Computed values

At the r2SCAN level, orthorhombic TaReB(031) surface [Ima2] shows an E_surf of 3.2 J m-2.
At the r²SCAN+U level, tetragonal Fe4B6O13 [I-42m] shows a formation energy per atom of -2.3 eV per atom.
According to r²SCAN+rVV10, from the Fermi surface, orthorhombic NdBi2 [Cmcm] has a mean free-carrier plasma frequency ωpl of 5.23 eV.
At the r2SCAN level, monoclinic aluminium antimonate(11-1) surface [P2/c] shows an ionisation energy of 7.4 eV.
According to rev-vdW-DF2, MgH2 [Cmce] has a density of 1.25 g/cm3 and an energy relative to the most stable decomposition products of 75 meV/atom. In experiments on MgH2 (tetragonal, P42/mnm), the density is 1.45 g/cm³ (298 K).
According to r2SCAN, monoclinic Li5Mn4Ga5CrTe15 [Cm] has a theoretical Eg^dir of 0.34 eV.
At the rev-vdW-DF2 level, monoclinic CsMoOBr2F3 [C2/m] shows a formation energy per atom of -2.0 eV per atom.
According to r2SCAN, orthorhombic WReRu [Cmcm] has a density of 17.64 g/cm3, an atomisation energy per atom of 7.20 eV per atom and a DOS(EF) of 0.757 per eV per atom.
According to r²SCAN+rVV10, triclinic mercurous perrhenate [P-1] has an incompressibility of 26 GPa.
According to r²SCAN+U, rhombohedral CoAlO3 [R-3] has a theoretical band gap of 3.1 eV.
According to r²SCAN+rVV10, monoclinic Sc5SbTe5 [C2/m] has a magnetization M of 0.0 μB/atom.
According to r²SCAN+rVV10, NiPt3Ge4Te4 [R3] has a shear modulus μ of 72 GPa and an elastic modulus (E) of 180 GPa.